PBEsol run on ZrSc2Ti3Sn3 in Amm2 finished: density of states within about 0.2 eV of the Fermi level = 1.148 states/eV per atom, shear modulus (Hill average) = 45.57 GPa, Young's modulus (Hill average) = 118.8 GPa, Poisson's ratio (Hill average) = 0.304, longitudinal speed of sound in a polycrystal = 5.141 km/s, transverse speed of sound in a polycrystal = 2.728 km/s
PBEsol run on cadmium tin nitride in I4_1/amd, tetragonal finished: bulk modulus = 152 GPa
PBEsol run on CaRuCuSi2 in F222, orthorhombic, atomic ordering with I-4m2 symmetry finished: volume = 16.0 Å³/atom
PBEsol run on TiRhPtCu in Pmmm, orthorhombic, pressure: 3 GPa finished: volume = 13.4 Å³/atom